Simulation summary

[PET-OMAD-S (machine-learned potential)] Cd2HgS2Te (P3m1): c44 = 11.14 GPa, Hill-averaged Poisson ratio = 0.378, longitudinal sound velocity vl (polycrystalline) = 3.358 km/s, shear sound speed (polycrystalline) = 1.488 km/s, Debye temperature (elastic) = 165.1 K
[DFT (PBEsol)] LiBiZr2Se6 (Pmm2), at a pressure of 2 GPa: calculated lowest direct band-gap energy E_dir = 0.750 eV
[LAK] cubic hafnium oxide (Fm-3m) (remark: doubtful: it includes the strain energy of another functional's geometry): ΔEf = -3.84 eV/atom [measured: HfO2 (phase not stated): formation enthalpy -1136 kJ/mol]
[MACE-MPA-0 (machine-learned potential)] Sr2TiSnO6 (P4/mmm): ΔEf = -2.81 eV/atom
[DFT (PBE)] ZrNiSi2 (Pmn21), +1.5% [001] uniaxial strain: atomic volume = 14.6 Å^3/atom
[Stillinger-Weber (force field)] Cd6SSe2Te3 (Cm), -1.5% isotropic strain within the (001) plane: atomic volume = 29.6 Å^3/atom
[MACE-MPA-0 (machine-learned potential)] SnGe2N4 (Pm): ΔEf = 0.06 eV/atom
[DFT (PBEsol)] W2GeSi3 (Amm2), -2.25% biaxial strain in the (001) plane, other dimensions held: E(ε) − E(0) = 25.48 meV/atom, mean in-plane stress σ∥ (positive = tensile) = -13.71 GPa
[DFT (PBE)] stumpflite (PtSb), -1% isotropic strain within the (0001) plane: density of states N(E) averaged over approximately EF ± 0.2 eV = 0.493 states/eV per atom, average Fermi velocity = 7.140 10⁵ m/s, E(ε) − E(0) = 2.056 meV/atom, mean in-plane stress σ∥ (positive = tensile) = -1.713 GPa
[DFT (r2SCAN)] manganese silicon nitride (MnSiN2) (Pna21), +1.2% isotropic strain within the (001) plane: calculated lowest direct band-gap energy E_dir = 2.648 eV
[DFT (PBE)] ordered CGe2.5Si2.5 (Pm) (remark: doubtful: it includes the strain energy of another functional's geometry): ΔEf = 0.39 eV/atom
[DFT (PBE)] LiBeAs (P4/nmm), (110) plane strained biaxially by +2.25%, remaining dimensions unchanged: avg. NN distance rNN = 2.484 Å, d_min(Li–first shell) = 2.746 Å, largest Li–ligand distance in the first coordination shell = 2.902 Å
[WC] HfZrC2 (P4/mmm): calculated E_gap = 0.00 eV
[SevenNet-0 (machine-learned potential)] LuAg2GaO4 (C2/m): Hill-averaged shear modulus GH = 32.94 GPa, Hill-averaged Young's modulus = 90.68 GPa, Hill-averaged Poisson ratio = 0.377, longitudinal sound velocity vl (polycrystalline) = 4.663 km/s, shear sound speed (polycrystalline) = 2.075 km/s, Debye temperature (elastic) = 287.7 K
[DFT (PBE)] CdGa2O4 (Fd-3m), on the lattice of CdIn2O4 (remark: doubtful): hole effective mass (harmonic mean over directions) = 1.814 m_0
[DFT (PBEsol)] Y2GeSiO7 (C2/m): conduction-band effective mass = 0.48 m_0